Calculated properties

compound; space group; case; theory; remark; result
Cu2Lu2PbS6Sr; Amm2, orthorhombic; uniaxial [100] strain of -0.75%; HSE06; -; "theoretical Eg^dir 2.698 eV; harmonic mean of the directional hole effective masses 2.100 m0; strain energy 0.376 meV atom⁻¹; uniaxial stress (+ tensile, − compressive) -0.768 GPa"
CrO2Sr; P4/mmm, tetragonal; +2% equibiaxial strain in (100); PBEsol; -; cell volume per atom 13 Å³/atom
ordered AlP0.375Sb0.625; P3m1, trigonal; -; PET-OMAD-S (machine-learned potential); -; heat of formation -0.2 eV per atom
Mg4Au3Pb; R-3m; -; mBEEF; -; cell volume per atom 19 Å³/atom
Ba4NaO12Ta3; Im-3m, cubic; shear strain of +3% between the [110] and [001] directions; HSEsol+SOC; -; theoretical Eg^dir 4.399 eV
In3PtZr4; P4/mmm, tetragonal; -; rVV10; -; theoretical band-gap energy 0.0 eV
NiS3Y; Pnma, orthorhombic; -3% equibiaxial strain in (001); PBEsol; -; "distance from nickel to the furthest atom in its first coordination sphere 2.346 Å; (001) out-of-plane strain 8.320 %"
AuIn3Sr4; Pmm2, orthorhombic; -; SevenNet-0 (machine-learned potential); without LO-TO splitting; highest Γ-point phonon frequency 102 cm^-1